- MoOCl₃(a) → MoCl₃(a) + O(a) on the Mo(110) surface with a preadsorbed chlorine density of 8.0 atoms/nm², 1.12 nm² surface supercell: rev-vdW-DF2 (remark: the layer rearranges into a higher form than its reference, and a lower one may exist) Mo-O bond length in the transition state (breaking bond) 2.92 Å, magnitude of the imaginary frequency at the transition state in the rigid-slab approximation 36 cm⁻¹, Q_ads^TS (Bader, net) -1.47 e, ZPE difference between transition state and initial state -0.02 eV
- MoOCl₄* → MoCl₄* + O* step on Si-terminated t-MoSi₂(112) at a CH₃ precoverage of 6.5 nm⁻², 1.24 nm² surface supercell: rev-vdW-DF2 (remark: the layer has a lower arrangement that the search missed; the saddle has no imaginary mode on a rigid slab; the surface itself rearranges; the layer rearranges into a higher form than its reference, and a lower one may exist; may include a further rebuilding of the surface) Mo-O bond length in the transition state (breaking bond) 3.42 Å, Q_ads^TS (Bader, net) -1.73 e, ZPE difference between transition state and initial state -0.02 eV